{"formula": "parallel-plate capacitor of wurtzite-type AlN(0001) with both V(111) plates grounded", "case": "8 cation monolayers, single-domain state, abrupt contacts to body-centred cubic V strained onto the film", "xc": "PBEsol on r2SCAN+rVV10 geometries", "remark": "not checked against measurements; an electrode reconstructed", "out-of-plane electric field in the film (negative if it opposes the polarization) [MV/cm]": -1.6}
{"formula": "wurtzite AlN", "sg": "P63mc", "case": "Os on Al's site, net spin 3 μB at charge -2 and 2 μB at charge -3", "xc": "HISS", "remark": "this method missed its lab check", "transition level above valence band (-2/-3) [eV]": 6.00, "transition level below conduction band (-2/-3) [eV]": 0.62}
{"formula": "gaseous SiH2(SH)", "case": "name: dihydrido(sulfanyl)silicon", "xc": "binary-encounter-Bethe (BEB) theory on G0W0 levels//ωB97X-D3(BJ)", "remark": "not checked against measurements", "electron energy at the peak of the ionization cross section [eV]": 58}
{"formula": "a-GaZnO (Ga:Zn = 1:2)", "case": "O atom (neighbours Ga at 1.83 Å (which has 4 O), Ga at 1.95 Å (5 O), Zn at 2.14 Å (4 O), Zn at 2.37 Å (5 O); 2.97 Å from the defect) at an O vacancy (charge +2; the missing O was bonded to 2 Ga and 1 Zn; nearest metals Zn at 2.8 Å, Ga at 2.9 Å, Ga at 3.0 Å, Zn at 3.0 Å and Ga at 3.3 Å)", "xc": "LAK ΔSCF on r2SCAN geometries", "remark": "not checked against measurements; a learned potential made the glass; includes a lasting rearrangement of the glass; without the cell's charged background, about 0.2 eV higher per unit of positive charge", "core-level O 1s binding-energy shift (relative to its element's mean in the defect-free film) [eV]": 0.35}
{"formula": "alpha-quartz GeO2", "sg": "P3_121", "case": "(F(O)–F(O)) defect complex, charge +1, spin 1/2, about C1 symmetry, nucleus: Ge with 4 O at 1.73 to 1.74 Å, 3.39 Å from the atom with the most spin", "xc": "PBEsol on HSE06 geometries", "remark": "this charge is never the stable one; the sign means little, as η is near 1", "quadrupole coupling eQVzz/h of ⁷³Ge [MHz]": 15.1}
{"formula": "Si–Si bond scission in SiH(OH)2-SiH3 (Si cluster model) by aqueous F⁻ in the presence of NH4⁺", "case": "associative route in 1 M pre-associated etchant with 3 extra explicit solvent waters", "xc": "PBE0-D3(BJ)/SMD//B3LYP-D4", "remark": "this method missed its lab check", "Gibbs energy of the reactant complex relative to the separated reactants (25 °C) [kJ/mol]": 2.8, "Gibbs energy of the first transition state relative to the separated reactants (Si-F forms, 25 °C) [kJ/mol]": 39.4, "Gibbs energy of the first intermediate relative to the separated reactants (adduct, 25 °C) [kJ/mol]": 26.6, "Gibbs energy of the second transition state relative to the separated reactants (Si-Si breaks, 25 °C) [kJ/mol]": 50.6, "Gibbs energy of the second intermediate relative to the separated reactants (with the bond broken and a new group on the center, 25 °C) [kJ/mol]": 26.3, "Gibbs energy of the product complex relative to the separated reactants (25 °C) [kJ/mol]": -75.7}
{"formula": "B at the Σ13 (431)[-111] symmetric tilt grain boundary in bcc W", "case": "area per solute atom of 1.02 nm²", "xc": "r2SCAN", "remark": "not checked against measurements", "free-surface segregation energy from an interstitial site in bulk W (negative if bound) (solute left where the cleavage finds it) [eV]": -2.66}
{"formula": "the gas-phase dissociative ionization e⁻ + InMe(SMe) → InMe + SMe⁺ (rearranged) + 2 e⁻", "xc": "r2SCAN-D4//ωB97X-D3(BJ)", "remark": "not checked against measurements", "thermochemical threshold energy at 0 K [eV]": 9.68}
{"formula": "hydroxylated monoclinic HfO2(001) surface (7.6 bridging OH/nm²)", "case": "N atom (in C8H25N4Sn; bonded to 2 C and Sn, and to Hf of the surface) of reacted Sn(NMe2)4 (turned into C8H25N4Sn (with H from the slab, on Hf and O)), surface coverage 0.95 nm⁻²", "xc": "r2SCAN on r2SCAN+rVV10 geometries", "remark": "other products may be lower", "Bader charge of N (ground state) [e]": -1.25, "Bader charge of N (with the core hole, counting its charge) [e]": -1.20, "adsorbate's gain of Bader electrons with the core hole (which overstates the charge transfer)": 0.21}
{"formula": "a free-standing (010) film of 6 cation layers cut from polar orthorhombic (Pca21) Hf0.5Zr0.5O2", "case": "polar axis c, Hf and Zr in alternate planes, with 2 HF taken up on each face per 27 Å² cell", "xc": "r2SCAN+rVV10", "remark": "not checked against measurements; the bare film is only metastable; sensitive to the arrangement of H", "change in ionisation energy from the bare film (from the bulk band edge, mean of both faces) [eV]": 0.21}
{"formula": "reaction Ru(Me-amd)2(CO)2* → Ru(Me-amd)2(CO)* + CO* on Al-terminated RuAl(100) precovered with 13.6 H per nm²", "case": "1.61 nm² cell, Me-amd: N,N'-dimethylacetamidinate", "xc": "rev-vdW-DF2", "remark": "this method missed its lab check on clean surfaces' barriers; the barrier may be far too high, as the path may not begin at the reactant's lowest pose; the saddle is mainly another motion than the bond's breaking", "activation barrier from the adsorbed reactant [eV]": 1.47, "energy of the transition state relative to the gas-phase reactant [eV]": -2.07, "energy of the transition state less that on the clean surface, both relative to the gas [eV]": -0.81}
{"formula": "a-InZnO (In:Zn = 1:1)", "case": "In atom (bonded to 6 O; 2.92 Å from the defect) at interstitial H (charge +1; as a hydroxyl; nearest metals Zn at 2.2 Å, In at 2.6 Å, In at 2.7 Å, In at 2.7 Å and In at 2.9 Å)", "xc": "r2SCAN", "remark": "not checked against measurements; a learned potential made the glass; without the cell's charged background, about 0.2 eV higher per unit of positive charge; with the core hole its sign may differ", "initial-state In 1s binding-energy shift (relative to its element's mean in the defect-free film) [eV]": -0.07, "initial-state In 1s binding-energy shift (relative to the same atom without the defect) [eV]": 0.04}
{"formula": "interstitial carbon close to the interface of SiO2 with the (11-20) face of 4H-SiC", "case": "0.7 Å into the amorphous SiO2 from interface 2, bonded to 1 C + 1 O at charge +2, bonded to 1 O + 2 Si at charge -2, Fermi level at the VBM of 4H-SiC, against graphite", "xc": "r2SCAN", "remark": "one site in one model; includes a wider rearrangement of the stack; not checked against measurements", "formation energy (charge +1) [eV]": 1.39, "formation energy (charge 0) [eV]": 1.43, "formation energy (charge -1) [eV]": 4.05}
{"formula": "diamond cubic Si", "sg": "Fd-3m", "case": "(Se(Si)–Ni(i)) defect complex, most stable geometry for each charge state", "xc": "HSE06", "change in formation energy at a hydrostatic volume change of -1.5% (charge +2, Fermi level at the valence band top) [meV]": 102, "change in formation energy at a hydrostatic volume change of +1.5% (charge +2, Fermi level at the valence band top) [meV]": -99, "change in formation energy at -2% biaxial strain in the (001) plane in the most favourable orientation (charge +2, Fermi level at the valence band top) [meV]": 307, "change in formation energy at +2% biaxial strain in the (001) plane in the most favourable orientation (charge +2, Fermi level at the valence band top) [meV]": 135, "change in formation energy at -1% strain under uniaxial stress along [110] in the most favourable orientation (charge +2, Fermi level at the valence band top) [meV]": 169, "change in formation energy at +1% strain under uniaxial stress along [110] in the most favourable orientation (charge +2, Fermi level at the valence band top) [meV]": 20}
{"formula": "amorphous In-Ga-Zn oxide (In:Ga:Zn = 5:1:3)", "case": "15 O atoms (those within 4 Å of the defect) at an O vacancy holding one H (charge -1; as H on metal; the missing O was bonded to 3 In and 1 Zn; nearest metals In at 1.6 Å, In at 2.0 Å, Zn at 2.1 Å, In at 2.7 Å and In at 3.4 Å)", "xc": "r2SCAN", "remark": "not checked against measurements; a learned potential made the glass; it may ionize in a larger cell; metals trap two of the electrons, and in HSE06 such forms are almost never as stable as charge +1; without the cell's charged background, about 0.2 eV higher per unit of positive charge", "mean initial-state O 1s binding-energy shift (relative to the same atoms without the defect) [eV]": -0.06}
{"formula": "splitting of Ir(CH2CHCH2)3* into Ir(CH2CHCH2)2* and CH2CHCH2* on the (211) face of iridium with preadsorbed oxygen at 7.7 × 10¹⁴ cm⁻²", "case": "1.82 nm² of surface per periodic cell", "xc": "harmonic transition-state theory on RPBE//rev-vdW-DF2", "remark": "may be too fast, as any rise to the separated fragments isn't counted", "log10 of the forward rate constant in s⁻¹ (200 °C)": -12.2, "log10 of the forward rate constant in s⁻¹ (300 °C)": -8.0, "log10 of the forward rate constant in s⁻¹ (400 °C)": -5.0, "log10 of the reaction probability per collision from the gas (300 °C, if the layer doesn't block it)": -27.2}
{"formula": "anatase (TiO2)", "case": "Cr(Ti), overall spin moment 2 μB when the defect charge is +2, 1 μB when it is +1", "xc": "HISS", "remark": "the same atoms are lower as another defect; the spin is unsure; such values missed their lab check", "vertical emission energy if radiative (electron capture at charge +2) [eV]": 1.63}
{"formula": "H diffusion along the coincidence interface of Ru(0001) with N-terminated wurtzite AlN(000-1)", "case": "commensurate 4:3 interface supercell, rotated 30°, AlN strained 0.5%/0.5%", "xc": "PBEsol", "remark": "the same calculation in r2SCAN missed its lab check; an idealized interface", "activation energy including any defect formation (along [2-1-10]) [eV]": 0.53, "activation energy including any defect formation (along [01-10]) [eV]": 0.53, "activation energy in the easiest direction minus the bulk's [eV]": -0.05, "activation energy in the easiest direction minus the bulk's, plus the segregation energy [eV]": -0.03}
{"formula": "non-crystalline In–Ga–Zn oxide with [In]:[Ga]:[Zn] = 1:1:2", "case": "O atom (bonded to 4 Zn; 3.96 Å from the defect) at interstitial H (charge -1; as a hydroxyl; nearest metals Zn at 2.4 Å, Zn at 2.5 Å, Zn at 2.5 Å, Ga at 2.5 Å and Zn at 2.9 Å)", "xc": "r2SCAN", "remark": "such values missed their lab check; a learned potential made the glass; it may ionize in a larger cell; metals trap two of the electrons, and in HSE06 such forms are almost never as stable as charge +1", "quadrupole coupling C_Q of ¹⁷O [MHz]": -1.96, "field-gradient asymmetry η": 0.86}
{"formula": "monoclinic ZrO2", "sg": "P21/c", "case": "Ti on Zr's site next to interstitial F, charge -1", "xc": "r2SCAN", "remark": "such values missed their lab check", "initial-state O 1s binding-energy shift from the perfect crystal (one atom 3.2 Å from the defect's centre) [eV]": -0.30, "initial-state O 1s binding-energy shift from the perfect crystal (one atom 3.3 Å from the defect's centre) [eV]": -0.30, "initial-state O 1s binding-energy shift from the perfect crystal (one atom 3.4 Å from the defect's centre) [eV]": -0.26, "initial-state O 1s binding-energy shift from the perfect crystal (one atom 3.6 Å from the defect's centre, the lower in value of 2 sorts there) [eV]": -0.36, "initial-state O 1s binding-energy shift from the perfect crystal (one atom 3.6 Å from the defect's centre, the higher in value of 2 sorts there) [eV]": -0.08, "initial-state O 1s binding-energy shift from the perfect crystal (one atom 4.4 Å from the defect's centre) [eV]": -0.26}
{"formula": "wurtzite GaN", "case": "(Ge(Ga)–Li(Ga)) defect complex, spin-1/2 center with charge 0, near-Cs symmetry", "xc": "HSE06", "net spin on all the Ga atoms [electrons]": -0.02, "net spin on all the Ge atoms [electrons]": 0.00, "net spin on all the Li atoms [electrons]": 0.02, "net spin on all the N atoms [electrons]": 1.00}
{"formula": "non-crystalline In–Ga–Zn oxide with [In]:[Ga]:[Zn] = 3:2:1", "case": "O atom (bonded to 3 In and 1 Ga at 1.92 to 2.43 Å), defect-free, melt-quenched sample 7", "xc": "r2SCAN with semicore states", "remark": "such values missed their lab check; a learned potential made the glass", "quadrupole coupling C_Q of ¹⁷O [MHz]": -3.02}
{"formula": "the gas-phase oxidative addition Co(CH2CHCH2)(CO)2 + H2O → CoH(CH2CHCH2)(OH)(CO)2", "xc": "PBE0-D3(BJ)//ωB97X-D3(BJ)", "remark": "the same calculation in ωB97M-V missed its lab check on transition metals' reaction enthalpies; a species has a lower, rearranged form; the path may end in a higher isomer of the product", "reaction enthalpy at 298 K [kJ/mol]": 83.4}
{"formula": "amorphous InGaZnO4", "case": "O atom (bonded to 2 In, 1 Ga and 1 Zn; 3.23 Å from the defect) at interstitial H (charge +1; as a hydroxyl; nearest metals Ga at 2.6 Å, In at 2.7 Å, In at 2.7 Å, Ga at 3.0 Å and Zn at 3.4 Å)", "xc": "LAK on r2SCAN geometries", "remark": "such values missed their lab check; a learned potential made the glass; includes a lasting rearrangement of the glass", "quadrupole coupling C_Q of ¹⁷O [MHz]": -2.56}